Task: estimate the r²SCAN result for the metal atom (of those within 4 Å) whose 1s level changes most at interstitial H (charge +1) in amorphous In-Ga-Zn-O (In:Ga:Zn = 1:3:6) (remark: such values missed their lab check; a learned potential made the glass; some sites aren't minima in HSE06; some sites include a lasting rearrangement of the glass).
Answer: mean absolute ⁶⁷Zn quadrupolar coupling constant C_Q over 22 sites where that atom is Zn 29.9 MHz, unsigned ⁶⁷Zn QCC (C_Q), min. over 22 Zn sites 2.5 MHz, maximum magnitude of the ⁶⁷Zn quadrupolar coupling constant C_Q over 22 sites where that atom is Zn 55.1 MHz, 1σ dispersion in the magnitude of C_Q (e²qQ/h) for ⁶⁷Zn over 22 zinc sites 14.4 MHz, mean ⁶⁷Zn abs(C_Q), 4 sites bonded to 3 O 53.9 MHz and mean ⁶⁷Zn abs(C_Q), 15 sites bonded to 4 O 26.4 MHz